Simulation summary

## bare ZrN(100), ordered monolayer of the thiol C4H10S (R-SH → RS* + ½ H2, R = butyl)
rev-vdW-DF2 results
remark: this kind of calculation missed its lab check
packing density with the lowest energy per molecule (out of 3.18, 3.82 and 4.77): 3.18 molecules/nm²

## bare (110)-oriented NiAl surface, ordered monolayer of the phosphonic acid C18H39O3P (R-PO(OH)2 → RPO3* + H2, R = octadecyl)
optB88-vdW on rev-vdW-DF2 geometries results
remark: this kind of calculation missed its lab check; at one density or more, the molecules pull a cation off the surface, and may etch it
packing density with the lowest energy per molecule (out of 3.46 and 4.33): 3.46 molecules/nm²

## bare Ir(111) surface, ordered monolayer of the carboxylic acid C7H5F9O2 (R-COOH → RCOO* + ½ H2, R = 1H,1H,2H,2H-perfluorohexyl)
rev-vdW-DF2 results
remark: this kind of calculation missed its lab check
packing density with the lowest energy per molecule (out of 2.24, 2.62 and 3.14): 3.14 molecules/nm²

## bare rutile SnO2(110), ordered monolayer of the alcohol C8H18O (R-OH → RO* + H*, R = octyl, H* on a surface anion)
optB88-vdW on rev-vdW-DF2 geometries results
remark: this kind of calculation missed its lab check; sensitive to the slab's thickness; at one density or more, protons moved, so the layer isn't quite the equation's product
packing density with the lowest energy per molecule (out of 2.33, 3.11 and 4.66): 2.33 molecules/nm²

## bare (100)-oriented TiC surface, ordered monolayer of the carboxylic acid C7H6O2 (R-COOH → RCOO* + ½ H2, R = phenyl)
r2SCAN+rVV10 on rev-vdW-DF2 geometries results
remark: this kind of calculation missed its lab check
packing density with the lowest energy per molecule (out of 3.06, 3.57 and 4.29): 4.29 molecules/nm²

## bare Au(111), ordered monolayer of the alcohol C18H38O (R-OH → RO* + ½ H2, R = octadecyl)
r2SCAN+rVV10 on rev-vdW-DF2 geometries results
remark: this kind of calculation missed its lab check; without the herringbone reconstruction
packing density with the lowest energy per molecule (out of 3.92, 4.58 and 5.49): 4.58 molecules/nm²

## bare Cu(110) surface, ordered monolayer of the thiol C12H26S (R-SH → RS* + ½ H2, R = dodecyl)
rev-vdW-DF2 results
remark: this kind of calculation missed its lab check; without the metal adatoms that real thiolates bind
packing density with the lowest energy per molecule (out of 3.72, 4.46 and 5.58): 5.58 molecules/nm²

## clean (001) surface of monoclinic ZrO2, ordered monolayer of the carboxylic acid C9H18O2 (R-COOH → RCOO* + H*, R = octyl, H* on a surface anion)
r2SCAN+rVV10 on rev-vdW-DF2 geometries results
remark: this kind of calculation missed its lab check; at one density or more, includes a rearrangement of the surface
packing density with the lowest energy per molecule (out of 2.48 and 3.73): 2.48 molecules/nm²

## clean wurtzite ZnO(10-10), ordered monolayer of the sulfonic acid C6H6O3S (R-SO3H → RSO3* + H*, R = phenyl, H* on a surface anion)
rev-vdW-DF2 results
remark: this kind of calculation missed its lab check
packing density with the lowest energy per molecule (out of 2.39, 2.98 and 3.98): 2.39 molecules/nm²

## bare Ni(111) surface, ordered monolayer of the carboxylic acid C12H24O2 (R-COOH → RCOO* + ½ H2, R = undecyl)
rev-vdW-DF2 results
remark: this kind of calculation missed its lab check
packing density with the lowest energy per molecule (out of 3.85, 4.81 and 5.5): 4.81 molecules/nm²

## bare Co(0001) surface, ordered monolayer of the carboxylic acid C13H10O2 (R-COOH → RCOO* + ½ H2, R = biphenyl-4-yl)
rev-vdW-DF2 results
remark: this kind of calculation missed its lab check
packing density with the lowest energy per molecule (out of 3.17, 3.81 and 4.76): 4.76 molecules/nm²

## bare (110)-oriented RuAl surface, ordered monolayer of the amine C12H27N (R-NH2 → RNH2*, R = dodecyl)
BEEF-vdW on rev-vdW-DF2 geometries results
remark: this kind of calculation missed its lab check; r2SCAN+rVV10's magnetism here may be an artefact
packing density with the lowest energy per molecule (out of 3.19, 3.99 and 5.32): 3.19 molecules/nm²

## bare (100)-oriented TiN surface, ordered monolayer of the alcohol C10H5F17O (R-OH → RO* + ½ H2, R = 1H,1H,2H,2H-perfluorodecyl)
rev-vdW-DF2 results
remark: this kind of calculation missed its lab check
packing density with the lowest energy per molecule (out of 2.8, 3.2 and 3.74): 3.20 molecules/nm²

## bare MgO(100), ordered monolayer of the carboxylic acid C13H26O2 (R-COOH → RCOO* + H*, R = dodecyl, H* on a surface anion)
r2SCAN+rVV10 on rev-vdW-DF2 geometries results
remark: this kind of calculation missed its lab check
packing density with the lowest energy per molecule (out of 3.25, 3.79 and 4.55): 4.55 molecules/nm²

## bare Ru(0001) surface, ordered monolayer of the carboxylic acid C7HF5O2 (R-COOH → RCOO* + ½ H2, R = pentafluorophenyl)
r2SCAN+rVV10 on rev-vdW-DF2 geometries results
remark: this kind of calculation missed its lab check
packing density with the lowest energy per molecule (out of 2.65, 3.17 and 3.97): 3.97 molecules/nm²

## bare tetragonal SrTiO3(001), TiO2-ended, ordered monolayer of the carboxylic acid C19H38O2 (R-COOH → RCOO* + H*, R = octadecyl, H* on a surface anion)
BEEF-vdW on rev-vdW-DF2 geometries results
remark: this kind of calculation missed its lab check
packing density with the lowest energy per molecule (out of 3.3 and 4.95): 3.30 molecules/nm²